1. rhodium aluminide (Pm-3m, no. 221), vacancy-mediated Nb diffusion, on the Al sublattice, in a pair with one Al vacancy: r2SCAN meta-GGA (remark: this method missed its lab check) Q at fixed vacancy concentration 2.84 eV
2. ruthenium monoaluminide (Pm-3m, no. 221), vacancy-mediated Nb diffusion, on the Al sublattice, in a pair with one Al vacancy: PBEsol on r2SCAN geometries (remark: the same calculation in r2SCAN missed its lab check; the vacancy wasn't relaxed in its final electronic state) Q at fixed vacancy concentration 3.74 eV
3. zirconium(IV) carbide (Fm-3m, no. 225), vacancy-mediated Rh diffusion, on the Zr sublattice, in a pair with one Zr vacancy: optB86b-vdW on r2SCAN geometries (remark: the same calculation in r2SCAN missed its lab check; a lower path may be missing) Q at fixed vacancy concentration 3.43 eV
4. Ta2N (P-31m), Ga migration by the vacancy mechanism, on Ta's site, paired with a vacancy of Ta: optB86b-vdW on r2SCAN geometries (remark: the same calculation in r2SCAN missed its lab check) Q at fixed vacancy concentration 3.16 eV
5. copper dialuminide (I4/mcm, no. 140), vacancy-mediated Bi diffusion, on the Al sublattice, in a pair with one Al vacancy: r2SCAN meta-GGA (remark: this method missed its lab check; an upper bound) Q at fixed vacancy concentration 0.42 eV
6. NbN (P-6m2), In migration by the vacancy mechanism, on Nb's site, paired with a vacancy of Nb: PBEsol on r2SCAN geometries (remark: the same calculation in r2SCAN missed its lab check) Q at fixed vacancy concentration 2.67 eV
7. Ta2AlC (tantalum aluminum carbide) (P6_3/mmc, no. 194), vacancy-mediated La diffusion, on the Al sublattice, in a pair with one Al vacancy: PBEsol on r2SCAN geometries (remark: the same calculation in r2SCAN missed its lab check; an upper bound) Q at fixed vacancy concentration 0.16 eV
8. moly disilicide (I4/mmm, no. 139), vacancy-mediated Be diffusion, on the Si sublattice, in a pair with one Si vacancy: PBEsol on r2SCAN geometries (remark: the same calculation in r2SCAN missed its lab check; may not be converged with the cell's size) Q at fixed vacancy concentration 1.01 eV
9. MoP (P-6m2), Fe migration by the vacancy mechanism, on P's site, paired with a vacancy of P: PBEsol on r2SCAN geometries (remark: the same calculation in r2SCAN missed its lab check; an upper bound) Q at fixed vacancy concentration 1.81 eV
10. titanium disilicide (Cmcm, no. 63), vacancy-mediated W diffusion, substituting for Ti, with an Ti vacancy partner, cell setting a < c < b: r2SCAN meta-GGA (remark: this method missed its lab check; an upper bound) Q at fixed vacancy concentration 5.19 eV
11. Sc-Al compound ScAl (Pm-3m, no. 221), vacancy-mediated Na diffusion, on the Al sublattice, in a pair with one Al vacancy: PBEsol on r2SCAN geometries (remark: the same calculation in r2SCAN missed its lab check; the whole cell distorts, so it may depend on the cell's size; an upper bound) Q at fixed vacancy concentration 2.74 eV
12. hafnium(III) nitride (Fm-3m, no. 225), vacancy-mediated In diffusion, on the Hf sublattice, in a pair with one Hf vacancy: RPBE on r2SCAN geometries (remark: the same calculation in r2SCAN missed its lab check) Q at fixed vacancy concentration 4.09 eV
13. vanadium(III) nitride (P-6m2, no. 187), vacancy-mediated Fe diffusion, substituting for V, as a complex with a vacant V site: PBEsol on r2SCAN geometries (remark: the same calculation in r2SCAN missed its lab check) Q at fixed vacancy concentration 2.40 eV
14. iridium monosilicide (Pnma, no. 62), vacancy-mediated Ge diffusion, at a Si lattice site with a paired Si vacancy, cell axes ordered b < a < c: r2SCAN meta-GGA (remark: this method missed its lab check) Q at fixed vacancy concentration 1.23 eV
15. Mo-Al compound Mo3Al (Pm-3n, no. 223), vacancy-mediated Ni diffusion, on the Mo sublattice, in a pair with one Mo vacancy: optB86b-vdW on r2SCAN geometries (remark: the same calculation in r2SCAN missed its lab check; an upper bound) Q at fixed vacancy concentration 2.29 eV
16. TiTaN2 (I41/amd), Sn migration by the vacancy mechanism, an ordered alloy, on N's site, paired with a vacancy of N: PBEsol on r2SCAN geometries (remark: the same calculation in r2SCAN missed its lab check) Q at fixed vacancy concentration 1.33 eV